Simulation summary

At the r2SCAN level, the (100) surface of NbCoRuZn (F-43m) (ending in half a plane of NbZn over CoRu) shows an out-of-plane displacement of outer niobium atoms (positive away from the slab centre) of -0.26 angstrom and an out-of-plane displacement of outer zinc atoms (positive away from the slab centre) of -0.06 angstrom.